First-principles data

orthorhombic gold(II) sulfate (space group Pbca); r2SCAN and r2SCAN+rVV10; electronic dielectric constant 3.90; ionic dielectric constant 2.01; refractive index n 1.97; optical birefringence 0.353; reflectance in the transparent region below the gap 0.107; high-frequency polarizability α$_{∞}$ 10.1 Å³ per formula unit
Ba2CuO3 (space group Immm); PBEsol+U; electronic dielectric constant 8.49; ionic dielectric constant 11.3; refractive index n 2.91; optical birefringence 1.800; reflectance in the transparent region below the gap 0.239; high-frequency polarizability α$_{∞}$ 17.0 Å³ per formula unit
NbS3-I (space group P-1); r2SCAN and r2SCAN+rVV10; electronic dielectric constant 9.47; ionic dielectric constant 0.92; refractive index n 3.08; optical birefringence 0.971; reflectance in the transparent region below the gap 0.260; high-frequency polarizability α$_{∞}$ 13.6 Å³ per formula unit
orthorhombic Na$_{5}$MoO$_{4}$N (space group Cmcm); HSE06; electronic dielectric constant 2.96; refractive index n 1.72; optical birefringence 0.018; reflectance in the transparent region below the gap 0.070; high-frequency polarizability α$_{∞}$ 14.1 Å³ per formula unit
orthorhombic CuAuS (space group Cmcm); HSE06; electronic dielectric constant 7.93; refractive index n 2.82; optical birefringence 0.702; reflectance in the transparent region below the gap 0.226; high-frequency polarizability α$_{∞}$ 10.3 Å³ per formula unit
orthorhombic BaTe$_{2}$O$_{6}$ (space group Cmcm); r2SCAN; electronic dielectric constant 4.16; ionic dielectric constant 22.8; refractive index n 2.04; optical birefringence 0.266; reflectance in the transparent region below the gap 0.117; high-frequency polarizability α$_{∞}$ 16.2 Å³ per formula unit
wadeite-type potassium tetrasilicate; r2SCAN; electronic dielectric constant 2.61; ionic dielectric constant 4.35; refractive index n 1.62; optical birefringence 0.010; reflectance in the transparent region below the gap 0.056; high-frequency polarizability α$_{∞}$ 15.1 Å³ per formula unit [lab value: K2Si4O9 (amorphous): refractive index 1.495 (at 589 nm)]
alpha-BaTi(PO$_{4}$)$_{2}$; HSE06; electronic dielectric constant 3.11; refractive index n 1.76; optical birefringence 0.058; reflectance in the transparent region below the gap 0.077; high-frequency polarizability α$_{∞}$ 16.4 Å³ per formula unit
LaCuW2O8 (space group P-1); r2SCAN; electronic dielectric constant 4.90; ionic dielectric constant 10.0; refractive index n 2.21; optical birefringence 0.277; reflectance in the transparent region below the gap 0.143; high-frequency polarizability α$_{∞}$ 22.0 Å³ per formula unit
rhombohedral Rb$_{2}$Zr$_{3}$OF$_{12}$ (space group R-3m); HSE06; electronic dielectric constant 2.42; refractive index n 1.55; optical birefringence 0.026; reflectance in the transparent region below the gap 0.047; high-frequency polarizability α$_{∞}$ 19.7 Å³ per formula unit
monoclinic Li$_{5}$SbO$_{5}$ (space group C2/m); r2SCAN; electronic dielectric constant 3.04; ionic dielectric constant 7.88; refractive index n 1.74; optical birefringence 0.038; reflectance in the transparent region below the gap 0.074; high-frequency polarizability α$_{∞}$ 10.3 Å³ per formula unit
triclinic Fe$_{3}$F$_{8}$·2H$_{2}$O (space group P-1); HSE06; electronic dielectric constant 2.50; refractive index n 1.58; optical birefringence 0.091; reflectance in the transparent region below the gap 0.051; high-frequency polarizability α$_{∞}$ 14.7 Å³ per formula unit
Ba2Ga2SiO7 (space group P21); HSE06; electronic dielectric constant 2.96; refractive index n 1.72; optical birefringence 0.004; reflectance in the transparent region below the gap 0.070; high-frequency polarizability α$_{∞}$ 17.5 Å³ per formula unit
monoclinic Ag$_{2}$CuMgF$_{6}$ (space group P2$_{1}$/c); r2SCAN and HSE06; electronic dielectric constant 2.58; ionic dielectric constant 5.98; refractive index n 1.61; optical birefringence 0.020; reflectance in the transparent region below the gap 0.054; high-frequency polarizability α$_{∞}$ 9.99 Å³ per formula unit
BaSc2Si3O10 (space group P21/m); HSE06; electronic dielectric constant 3.09; refractive index n 1.76; optical birefringence 0.039; reflectance in the transparent region below the gap 0.076; high-frequency polarizability α$_{∞}$ 19.5 Å³ per formula unit
hexagonal La$_{3}$NiAlS$_{7}$ (space group P6$_{3}$); HSE06; electronic dielectric constant 6.13; refractive index n 2.48; optical birefringence 0.018; reflectance in the transparent region below the gap 0.180; high-frequency polarizability α$_{∞}$ 41.1 Å³ per formula unit
hexagonal BaCo(CO$_{3}$)F$_{2}$ (space group P6$_{3}$); r2SCAN+U and HSE06; electronic dielectric constant 2.78; ionic dielectric constant 7.09; refractive index n 1.67; optical birefringence 0.116; reflectance in the transparent region below the gap 0.063; high-frequency polarizability α$_{∞}$ 8.97 Å³ per formula unit
C2H6MnO6P2 (space group P-1); HSE06; electronic dielectric constant 2.67; refractive index n 1.63; optical birefringence 0.059; reflectance in the transparent region below the gap 0.058; high-frequency polarizability α$_{∞}$ 13.7 Å³ per formula unit
monoclinic K$_{2}$FeP$_{2}$S$_{6}$ (space group P2$_{1}$/c); r2SCAN and HSE06; electronic dielectric constant 4.00; ionic dielectric constant 4.78; refractive index n 2.00; optical birefringence 0.333; reflectance in the transparent region below the gap 0.111; high-frequency polarizability α$_{∞}$ 32.3 Å³ per formula unit
cubic Ba$_{2}$MnUO$_{6}$ (space group Fm-3m); HSE06; electronic dielectric constant 4.43; refractive index n 2.10; optical birefringence 0.000; reflectance in the transparent region below the gap 0.127; high-frequency polarizability α$_{∞}$ 19.4 Å³ per formula unit
monoclinic InAlTe$_{3}$ (space group Cc); r2SCAN and r2SCAN+rVV10; electronic dielectric constant 8.24; ionic dielectric constant 3.34; refractive index n 2.87; optical birefringence 0.145; reflectance in the transparent region below the gap 0.234; high-frequency polarizability α$_{∞}$ 28.6 Å³ per formula unit
P2TeS6 (space group R3); r2SCAN and r2SCAN+rVV10; electronic dielectric constant 7.79; ionic dielectric constant 15.3; refractive index n 2.79; optical birefringence 0.742; reflectance in the transparent region below the gap 0.223; high-frequency polarizability α$_{∞}$ 35.2 Å³ per formula unit
hexagonal WMoSe$_{4}$ (space group P-6m2); r2SCAN and r2SCAN+rVV10; electronic dielectric constant 12.3; ionic dielectric constant 0.22; refractive index n 3.51; optical birefringence 1.338; reflectance in the transparent region below the gap 0.309; high-frequency polarizability α$_{∞}$ 23.4 Å³ per formula unit
orthorhombic BaSr$_{2}$ZrO$_{5}$ (space group Immm); r2SCAN (remark: has imaginary modes); electronic dielectric constant 3.87; refractive index n 1.97; optical birefringence 0.026; reflectance in the transparent region below the gap 0.106; high-frequency polarizability α$_{∞}$ 17.4 Å³ per formula unit; highest polar longitudinal optical phonon frequency 722 cm^-1